YCo₃Al₂ (P6/mmm), double counting: fixed, bands: r2scan, kelvin: 600
functional: r²SCAN+DMFT at 600 K with a fixed double counting
magnetic-ion character at the poorer band edge in DMFT, set to 0 if gapless or if a wide band determines the gap: 0.00 %

Rh(BF₄)F₂ (P-1)
functional: r²SCAN+rVV10
enthalpy of formation: -2.40 eV/atom